Relaxed structures from a DFT study of interstitial Ge at the 30° Shockley partial in Si (Fd-3m)

They can include metastable forms and reference structures, such as a clean host or a free molecule. Learned potentials proposed many of the starting structures, and made any amorphous part.

The defect in the perfect supercell (GeSi576), relaxed in r2SCAN:
577
Lattice="20.0042 -18.8602 0 20.0042 18.8602 0 0 0 15.3993" pbc="T T T"
Si 20.011 -16.499 0.003
Si 22.232 -15.715 0.001
Si 15.561 -13.359 0.002
Si 22.226 -13.358 0
Si 17.783 -12.572 0
Si 24.448 -12.576 -0.001
Si 11.117 -10.216 0.002
Si 24.441 -10.22 0
Si 13.338 -9.43 0
Si 26.664 -9.442 0.008
Si 13.337 -7.072 0
Si 8.898 -6.284 0.002
Si 8.898 -3.926 0.002
Si 15.56 -3.928 -0.001
Si 35.595 -3.92 0.014
Si 4.457 -3.14 0.004
Si 11.119 -3.139 0
Si 31.139 -3.136 0.009
Si 4.453 -0.783 0.003
Si 11.118 -0.782 0.001
Si 17.784 -0.784 -0.001
Si 31.127 -0.78 0.002
Si 37.801 -0.778 0.006
Si 0.013 0.006 0.005
Si 6.675 0.004 0.002
Si 13.341 0.004 0.001
Si 26.673 -0.001 -0.001
Si 33.351 0.002 0.004
Si 6.673 2.361 0.001
Si 13.342 2.361 0.003
Si 20.009 2.359 0.001
Si 26.676 2.357 0.001
Si 33.346 2.359 0.003
Si 8.896 3.15 0.002
Si 15.565 3.144 0.004
Si 22.231 3.145 0
Si 28.898 3.143 0.003
Si 35.569 3.145 0.003
Si 15.569 5.501 0.008
Si 22.234 5.502 0.003
Si 28.899 5.501 0.003
Si 11.132 6.272 0.021
Si 17.791 6.289 0.006
Si 24.456 6.288 0.003
Si 31.121 6.286 0.002
Si 11.156 8.648 0.035
Si 17.798 8.646 0.01
Si 24.459 8.645 0.004
Si 20.02 9.432 0.007
Si 26.68 9.432 0.003
Si 13.378 9.452 0.014
Si 13.482 11.818 0.04
Si 20.028 11.79 0.011
Si 26.682 11.789 0.003
Si 22.247 12.576 0.007
Si 22.24 14.934 0.006
Si 17.806 15.728 0.009
Si 28.824 -6.238 0.117
Si 15.68 12.588 0.05
Si 18.898 -15.715 1.927
Si 18.893 -13.359 1.926
Si 25.565 -13.358 1.924
Si 14.449 -12.574 1.926
Si 21.115 -12.573 1.925
Si 14.448 -10.216 1.925
Si 21.111 -10.216 1.922
Si 27.781 -10.223 1.932
Si 10.007 -9.429 1.926
Si 16.67 -9.429 1.923
Si 23.331 -9.429 1.923
Si 10.006 -7.072 1.926
Si 16.666 -7.072 1.922
Si 23.316 -7.073 1.923
Si 30.057 -7.086 1.937
Si 12.226 -6.284 1.924
Si 18.887 -6.285 1.919
Si 25.534 -6.288 1.915
Si 32.28 -6.283 1.926
Si 5.567 -3.927 1.929
Si 12.228 -3.927 1.925
Si 18.891 -3.928 1.921
Si 25.556 -3.934 1.917
Si 32.248 -3.929 1.937
Si 27.784 -3.154 1.922
Si 7.788 -3.14 1.928
Si 14.449 -3.14 1.923
Si 21.113 -3.141 1.919
Si 34.469 -3.14 1.932
Si 1.123 -0.782 1.93
Si 7.787 -0.783 1.927
Si 14.451 -0.783 1.926
Si 21.117 -0.784 1.922
Si 27.788 -0.792 1.921
Si 34.462 -0.784 1.93
Si 3.344 0.004 1.929
Si 10.008 0.004 1.927
Si 16.673 0.002 1.924
Si 23.339 0.002 1.921
Si 30.011 -0.002 1.927
Si 36.684 0.003 1.93
Si 3.34 2.361 1.927
Si 10.008 2.361 1.927
Si 16.676 2.359 1.928
Si 23.341 2.359 1.924
Si 30.01 2.356 1.927
Si 36.68 2.359 1.928
Si 5.562 3.146 1.926
Si 12.235 3.136 1.935
Si 18.898 3.146 1.926
Si 25.564 3.144 1.925
Si 32.233 3.142 1.928
Si 12.24 5.489 1.942
Si 18.902 5.503 1.93
Si 25.566 5.501 1.927
Si 32.232 5.5 1.927
Si 7.785 6.283 1.923
Si 14.459 6.286 1.934
Si 21.124 6.289 1.929
Si 27.788 6.288 1.927
Si 14.473 8.645 1.937
Si 21.128 8.646 1.932
Si 27.79 8.645 1.928
Si 10.001 9.418 1.939
Si 16.696 9.432 1.94
Si 23.35 9.432 1.93
Si 23.355 11.79 1.932
Si 25.575 12.576 1.929
Si 18.913 14.935 1.936
Si 21.132 15.722 1.933
Si 16.742 11.788 1.971
Si 18.947 12.578 1.953
Si 22.23 -13.357 3.849
Si 24.453 -12.57 3.848
Si 17.779 -10.216 3.848
Si 24.448 -10.213 3.845
Si 13.337 -9.43 3.849
Si 19.999 -9.429 3.846
Si 26.671 -9.424 3.847
Si 13.333 -7.072 3.848
Si 19.99 -7.072 3.846
Si 26.674 -7.067 3.828
Si 15.552 -6.284 3.844
Si 22.209 -6.285 3.843
Si 15.558 -3.927 3.848
Si 22.224 -3.928 3.843
Si 28.901 -3.934 3.849
Si 17.779 -3.14 3.845
Si 24.448 -3.14 3.84
Si 17.783 -0.783 3.848
Si 24.45 -0.784 3.845
Si 20.005 0.004 3.846
Si 26.675 -0.003 3.846
Si 26.676 2.356 3.848
Si 22.23 3.147 3.849
Si 20.01 -16.5 3.852
Si 22.232 -15.714 3.851
Si 15.56 -13.36 3.851
Si 17.781 -12.573 3.85
Si 11.116 -10.216 3.851
Si 8.899 -6.285 3.852
Si 28.905 -6.289 3.86
Si 8.898 -3.927 3.852
Si 35.578 -3.928 3.859
Si 4.459 -3.139 3.855
Si 11.119 -3.14 3.851
Si 31.123 -3.145 3.854
Si 4.455 -0.782 3.853
Si 11.119 -0.783 3.852
Si 31.124 -0.787 3.852
Si 37.795 -0.784 3.855
Si 0.009 0.003 3.854
Si 6.677 0.004 3.852
Si 13.342 -0.001 3.854
Si 33.347 -0.001 3.853
Si 6.675 2.361 3.851
Si 13.345 2.354 3.858
Si 20.008 2.36 3.85
Si 33.344 2.357 3.853
Si 8.898 3.146 3.852
Si 15.566 3.144 3.854
Si 28.898 3.144 3.85
Si 35.567 3.143 3.853
Si 8.897 5.503 3.851
Si 15.57 5.501 3.857
Si 22.234 5.503 3.853
Si 28.898 5.501 3.851
Si 11.122 6.284 3.858
Si 17.793 6.287 3.858
Si 24.456 6.288 3.852
Si 31.121 6.286 3.852
Si 11.122 8.641 3.86
Si 17.8 8.643 3.863
Si 24.459 8.646 3.854
Si 13.347 9.433 3.854
Si 20.023 9.432 3.86
Si 26.681 9.431 3.853
Si 13.36 11.792 3.861
Si 20.045 11.789 3.872
Si 26.683 11.789 3.854
Si 15.585 12.576 3.867
Si 22.258 12.577 3.864
Si 22.242 14.934 3.857
Si 17.796 15.719 3.858
Si 25.554 -6.287 5.746
Si 18.896 -15.716 5.777
Si 18.894 -13.359 5.775
Si 25.564 -13.356 5.774
Si 14.448 -12.574 5.776
Si 21.116 -12.572 5.773
Si 14.446 -10.217 5.774
Si 21.111 -10.215 5.77
Si 27.784 -10.212 5.77
Si 10.008 -9.43 5.777
Si 16.666 -9.43 5.772
Si 23.333 -9.428 5.768
Si 10.008 -7.072 5.777
Si 16.655 -7.072 5.769
Si 23.328 -7.071 5.76
Si 30.01 -7.072 5.783
Si 12.228 -6.285 5.775
Si 18.87 -6.284 5.763
Si 32.236 -6.286 5.776
Si 5.568 -3.926 5.779
Si 12.229 -3.928 5.775
Si 18.888 -3.927 5.769
Si 25.558 -3.928 5.763
Si 32.236 -3.929 5.78
Si 7.789 -3.139 5.778
Si 14.45 -3.142 5.775
Si 21.11 -3.139 5.766
Si 27.782 -3.142 5.768
Si 34.459 -3.143 5.781
Si 1.121 -0.783 5.779
Si 7.787 -0.782 5.777
Si 14.452 -0.785 5.778
Si 21.115 -0.782 5.77
Si 27.785 -0.785 5.772
Si 34.458 -0.786 5.779
Si 3.342 0.003 5.778
Si 10.009 0.004 5.777
Si 16.674 0.002 5.775
Si 23.337 0.007 5.767
Si 30.008 0.002 5.773
Si 36.681 0 5.779
Si 3.34 2.361 5.776
Si 10.008 2.361 5.777
Si 16.676 2.36 5.778
Si 23.341 2.362 5.773
Si 30.009 2.359 5.775
Si 36.678 2.358 5.777
Si 5.562 3.147 5.775
Si 12.231 3.145 5.78
Si 18.899 3.145 5.777
Si 25.564 3.145 5.772
Si 32.232 3.143 5.777
Si 12.232 5.503 5.783
Si 18.902 5.501 5.782
Si 25.567 5.502 5.776
Si 32.231 5.5 5.776
Si 7.783 6.29 5.774
Si 14.456 6.287 5.78
Si 21.125 6.288 5.78
Si 27.789 6.287 5.777
Si 14.458 8.643 5.778
Si 21.13 8.645 5.783
Si 27.791 8.644 5.778
Si 10.004 9.432 5.778
Si 16.682 9.431 5.783
Si 23.352 9.432 5.781
Si 16.695 11.789 5.788
Si 23.362 11.789 5.786
Si 18.916 12.576 5.785
Si 25.579 12.576 5.782
Si 18.907 14.933 5.783
Si 21.128 15.72 5.781
Si 20.009 -16.502 7.701
Si 22.231 -15.715 7.7
Si 15.559 -13.36 7.7
Si 22.227 -13.358 7.698
Si 17.78 -12.574 7.699
Si 24.449 -12.572 7.698
Si 11.117 -10.216 7.702
Si 17.776 -10.217 7.696
Si 24.444 -10.214 7.692
Si 13.338 -9.43 7.7
Si 19.996 -9.429 7.692
Si 26.666 -9.426 7.69
Si 13.335 -7.072 7.7
Si 19.976 -7.072 7.681
Si 26.653 -7.069 7.672
Si 8.901 -6.284 7.703
Si 15.555 -6.286 7.698
Si 22.187 -6.283 7.668
Si 28.88 -6.286 7.691
Si 8.899 -3.926 7.702
Si 15.559 -3.929 7.699
Si 22.218 -3.926 7.689
Si 28.893 -3.928 7.696
Si 35.572 -3.928 7.706
Si 4.457 -3.14 7.704
Si 11.12 -3.14 7.701
Si 17.78 -3.141 7.696
Si 24.44 -3.133 7.682
Si 31.116 -3.136 7.697
Si 4.454 -0.783 7.702
Si 11.12 -0.783 7.701
Si 17.784 -0.784 7.699
Si 24.447 -0.778 7.689
Si 31.119 -0.781 7.698
Si 37.794 -0.785 7.704
Si 0.008 0.001 7.703
Si 6.676 0.004 7.702
Si 13.341 0.005 7.703
Si 20.006 0.002 7.697
Si 26.67 0.007 7.692
Si 33.345 -0.001 7.703
Si 6.673 2.361 7.701
Si 13.341 2.363 7.705
Si 20.009 2.359 7.701
Si 26.674 2.362 7.697
Si 33.344 2.357 7.702
Si 8.896 3.147 7.701
Si 15.565 3.147 7.703
Si 22.232 3.146 7.7
Si 28.898 3.144 7.7
Si 35.566 3.143 7.702
Si 8.894 5.505 7.701
Si 15.566 5.504 7.706
Si 22.235 5.502 7.704
Si 28.899 5.501 7.702
Si 11.118 6.29 7.707
Si 17.79 6.289 7.706
Si 24.457 6.287 7.702
Si 31.121 6.286 7.702
Si 11.118 8.647 7.7
Si 17.794 8.646 7.707
Si 24.461 8.644 7.705
Si 13.345 9.427 7.702
Si 20.017 9.432 7.706
Si 26.682 9.431 7.704
Si 13.362 11.779 7.68
Si 20.024 11.79 7.708
Si 26.686 11.789 7.705
Si 15.579 12.574 7.709
Si 22.244 12.576 7.706
Si 22.239 14.934 7.705
Si 17.791 15.718 7.706
Si 25.469 -6.273 9.544
Si 18.896 -15.716 9.626
Si 18.891 -13.36 9.624
Si 25.56 -13.359 9.624
Si 14.449 -12.574 9.626
Si 21.112 -12.574 9.622
Si 14.448 -10.216 9.625
Si 21.105 -10.218 9.617
Si 27.768 -10.22 9.618
Si 10.008 -9.429 9.627
Si 16.669 -9.43 9.623
Si 23.322 -9.429 9.611
Si 29.991 -9.435 9.617
Si 10.009 -7.072 9.628
Si 16.665 -7.073 9.622
Si 23.274 -7.073 9.586
Si 29.982 -7.087 9.605
Si 12.228 -6.285 9.626
Si 18.884 -6.286 9.617
Ge 32.234 -6.282 9.633
Si 5.567 -3.927 9.628
Si 12.229 -3.927 9.626
Si 18.89 -3.928 9.62
Si 25.542 -3.92 9.604
Si 32.234 -3.891 9.626
Si 7.789 -3.14 9.627
Si 14.451 -3.141 9.624
Si 21.111 -3.141 9.617
Si 27.77 -3.134 9.61
Si 34.464 -3.137 9.632
Si 1.12 -0.784 9.628
Si 7.787 -0.782 9.626
Si 14.452 -0.783 9.626
Si 21.116 -0.784 9.621
Si 27.779 -0.779 9.616
Si 34.462 -0.781 9.629
Si 3.341 0.002 9.627
Si 10.009 0.004 9.626
Si 16.674 0.003 9.625
Si 23.339 0.003 9.619
Si 30.007 0 9.625
Si 36.683 0.003 9.629
Si 3.338 2.359 9.626
Si 10.007 2.361 9.626
Si 16.676 2.36 9.627
Si 23.342 2.36 9.624
Si 30.009 2.357 9.626
Si 36.679 2.359 9.627
Si 5.56 3.145 9.625
Si 12.229 3.15 9.631
Si 18.898 3.146 9.626
Si 25.564 3.145 9.624
Si 32.232 3.142 9.627
Si 12.228 5.51 9.636
Si 18.901 5.503 9.63
Si 25.567 5.502 9.627
Si 32.231 5.499 9.627
Si 7.777 6.285 9.626
Si 14.454 6.29 9.632
Si 21.124 6.289 9.629
Si 27.789 6.287 9.627
Si 14.461 8.648 9.628
Si 21.127 8.646 9.63
Si 27.791 8.644 9.628
Si 16.685 9.433 9.632
Si 23.349 9.431 9.629
Si 16.692 11.79 9.634
Si 23.355 11.789 9.629
Si 18.913 12.576 9.631
Si 25.575 12.576 9.628
Si 18.905 14.933 9.631
Si 21.127 15.719 9.63
Si 26.573 -7.043 11.445
Si 28.782 -6.231 11.417
Si 22.224 -13.359 11.547
Si 17.782 -12.573 11.549
Si 24.445 -12.575 11.547
Si 17.78 -10.216 11.548
Si 24.435 -10.216 11.536
Si 20.001 -9.43 11.545
Si 26.646 -9.408 11.523
Si 19.991 -7.072 11.542
Si 15.558 -6.285 11.548
Si 22.209 -6.285 11.534
Si 15.56 -3.928 11.549
Si 22.22 -3.928 11.541
Si 28.889 -3.896 11.537
Si 17.782 -3.141 11.546
Si 24.442 -3.139 11.537
Si 17.784 -0.784 11.549
Si 24.449 -0.783 11.543
Si 20.007 0.002 11.547
Si 26.672 0.003 11.544
Si 26.675 2.36 11.549
Si 8.897 3.147 11.55
Si 22.232 3.145 11.55
Si 11.135 8.659 11.526
Si 20.008 -16.502 11.551
Si 22.229 -15.717 11.55
Si 15.56 -13.359 11.551
Si 11.118 -10.216 11.552
Si 13.339 -9.43 11.55
Si 13.338 -7.072 11.55
Si 8.898 -6.284 11.552
Si 8.898 -3.926 11.552
Si 35.575 -3.928 11.557
Si 4.457 -3.14 11.552
Si 11.119 -3.139 11.551
Si 31.121 -3.136 11.554
Si 4.454 -0.783 11.552
Si 11.119 -0.782 11.551
Si 31.121 -0.78 11.553
Si 37.795 -0.784 11.554
Si 0.008 0.001 11.553
Si 6.675 0.004 11.551
Si 13.341 0.003 11.55
Si 33.348 -0.001 11.555
Si 6.673 2.361 11.55
Si 13.342 2.36 11.553
Si 20.009 2.359 11.551
Si 33.345 2.357 11.553
Si 15.565 3.147 11.552
Si 28.898 3.143 11.551
Si 35.567 3.144 11.552
Si 8.889 5.504 11.553
Si 15.567 5.504 11.556
Si 22.234 5.502 11.553
Si 28.899 5.5 11.552
Si 11.113 6.294 11.565
Si 17.791 6.289 11.555
Si 24.457 6.288 11.552
Si 31.121 6.286 11.552
Si 17.796 8.647 11.556
Si 24.459 8.645 11.554
Si 13.362 9.426 11.564
Si 20.018 9.432 11.555
Si 26.68 9.431 11.553
Si 13.384 11.773 11.568
Si 20.027 11.79 11.553
Si 26.682 11.789 11.553
Si 15.594 12.575 11.566
Si 22.246 12.576 11.553
Si 22.24 14.933 11.554
Si 17.794 15.718 11.557
Si 28.687 -7.473 13.375
Si 25.536 -6.282 13.43
Si 18.899 -15.713 13.476
Si 18.895 -13.357 13.475
Si 25.548 -13.373 13.473
Si 14.45 -12.574 13.476
Si 21.116 -12.571 13.473
Si 14.449 -10.216 13.475
Si 21.114 -10.214 13.47
Si 27.738 -10.215 13.458
Si 10.007 -9.429 13.476
Si 16.67 -9.43 13.473
Si 23.336 -9.428 13.468
Si 10.007 -7.072 13.476
Si 16.667 -7.072 13.473
Si 23.318 -7.069 13.461
Si 12.228 -6.285 13.475
Si 18.887 -6.285 13.47
Si 32.411 -6.233 13.51
Si 5.567 -3.926 13.478
Si 12.229 -3.927 13.475
Si 18.891 -3.928 13.471
Si 25.547 -3.928 13.463
Si 32.248 -3.898 13.48
Si 7.788 -3.139 13.476
Si 14.45 -3.14 13.474
Si 21.113 -3.142 13.469
Si 27.77 -3.135 13.461
Si 34.476 -3.135 13.486
Si 1.119 -0.786 13.478
Si 7.786 -0.782 13.476
Si 14.452 -0.783 13.475
Si 21.117 -0.785 13.471
Si 27.784 -0.779 13.47
Si 34.468 -0.779 13.48
Si 3.339 -0.002 13.477
Si 10.008 0.006 13.476
Si 16.674 0.003 13.474
Si 23.34 0.001 13.47
Si 30.009 0.002 13.478
Si 36.689 0.006 13.479
Si 3.333 2.353 13.475
Si 10.007 2.364 13.477
Si 16.676 2.36 13.477
Si 23.342 2.358 13.474
Si 30.009 2.359 13.477
Si 36.682 2.362 13.477
Si 5.553 3.135 13.475
Si 12.231 3.147 13.476
Si 18.898 3.146 13.476
Si 25.565 3.143 13.475
Si 32.233 3.143 13.477
Si 12.233 5.504 13.486
Si 18.901 5.503 13.479
Si 25.567 5.501 13.477
Si 32.232 5.5 13.476
Si 7.761 6.27 13.473
Si 14.457 6.285 13.484
Si 21.124 6.289 13.478
Si 27.789 6.287 13.477
Si 14.47 8.64 13.491
Si 21.127 8.646 13.48
Si 27.79 8.644 13.477
Si 9.999 9.287 13.486
Si 16.69 9.433 13.483
Si 23.349 9.432 13.479
Si 16.712 11.79 13.489
Si 23.353 11.79 13.48
Si 18.926 12.576 13.48
Si 25.573 12.576 13.478
Si 18.908 14.933 13.481
Si 21.129 15.718 13.479
Si 30.756 -7.471 14.569
Si 17.781 -10.215 15.398
Si 20.003 -9.429 15.396
Si 19.997 -7.072 15.394
Si 26.632 -7.086 15.362
Si 15.557 -6.285 15.397
Si 22.217 -6.286 15.392
Si 22.223 -3.929 15.394
Si 28.909 -3.894 15.377
Si 17.782 -3.141 15.396
Si 24.446 -3.143 15.393
Si 24.45 -0.786 15.395
Si 20.006 0.002 15.397
Si 8.898 5.505 15.397
